Q: What does r2SCAN+U give for CoF2 in P42/mnm (at 600 K)?
A: The lattice thermal conductivity (a) is 3.9 W/(m K), the lattice thermal conductivity (b) is 3.9 W/(m K) and the lattice thermal conductivity (c) is 6.3 W/(m K).

Q: What does r2SCAN + SOC give for electrons as charge carriers in TiHfS₄ in C2/m (remark: The undoped crystal's own electrons and holes change the coefficient by 10 μV/K or more up to 10¹⁹ per cm³ at 600 K and up to 10²⁰ at 900 K, and the second set's often at heavier doping and lower temperature too. Those values, of which some even have their sign reversed, hang on the gap, and on giving electrons and holes the same relaxation time. r2SCAN usually makes a gap too narrow. HSE06 gives these bands a gap of 1.09 eV)?
A: The Seebeck coefficient at 900 K (doping 1e+18 per cm³) is 60 μV/K, the Seebeck coefficient at 900 K (doping 1e+19 per cm³) is -106 μV/K, the Seebeck coefficient at 900 K (doping 1e+20 per cm³) is -343 μV/K and the Seebeck coefficient at 900 K (doping 1e+21 per cm³) is -179 μV/K.

Task: estimate the DFT-r2SCAN result for CdMgO₂ in I4̄2d (remark: signs depend on the cell's orientation).
Answer: Pockels coefficient (r41) 2.40 pm/V and Pockels coefficient (r63) 2.34 pm/V

Task: estimate the r2SCAN + SOC result for p-type carriers in Pt₄Zr₂HfSb₄ in I4̄2m (remark: The undoped crystal's own electrons and holes change the coefficient by 10 μV/K or more up to 10¹⁸ per cm³ at 900 K, and the second set's often at heavier doping and lower temperature too. Those values hang on the gap, and on giving electrons and holes the same relaxation time. HSE06 gives these bands a gap of 1.15 eV).
Answer: Seebeck coefficient at 300 K (doping 1e+18 per cm³) 520 μV/K, Seebeck coefficient at 300 K (doping 1e+19 per cm³) 328 μV/K, Seebeck coefficient at 300 K (doping 1e+20 per cm³) 169 μV/K and Seebeck coefficient at 300 K (doping 1e+21 per cm³) 60 μV/K

Task: estimate the HSE06 + SOC result for p-type carriers in InYBa₂Se₅ in Cmc2₁.
Answer: Seebeck coefficient at 600 K (doping 1e+18 per cm³) 600 μV/K, Seebeck coefficient at 600 K (doping 1e+19 per cm³) 404 μV/K, Seebeck coefficient at 600 K (doping 1e+20 per cm³) 220 μV/K and Seebeck coefficient at 600 K (doping 1e+21 per cm³) 73 μV/K

Task: estimate the r2SCAN + SOC result for holes in AuSbO3 in C2/m (remark: The undoped crystal's own electrons and holes change the coefficient by 10 μV/K or more up to 10²⁰ per cm³ at 300 K, up to 10²⁰ at 600 K and up to 10²¹ at 900 K, and the second set's often at heavier doping and lower temperature too. Those values, of which some even have their sign reversed, hang on the overlap, and on giving electrons and holes the same relaxation time. r2SCAN can close a real gap. HSE06 gives these bands a gap of 0.44 eV).
Answer: highest power factor over relaxation time (300 K) 3.8 ×10¹⁰ W/(m K² s), highest power factor over relaxation time (600 K) 10 ×10¹⁰ W/(m K² s) and highest power factor over relaxation time (900 K) 16 ×10¹⁰ W/(m K² s)

Q: What does DFT-r2SCAN give for ScSr₂F₇ in P2₁/c?
A: The rms displacement along one axis at 0 K (Sr) is 0.040 Å, the rms displacement along one axis at 0 K (Sc) is 0.041 Å and the rms displacement along one axis at 0 K (F) is 0.063 Å.

Task: estimate the DFT-r2SCAN result for Y₃ONSe₂ in C2/m.
Answer: highest polar longitudinal frequency 674 cm-1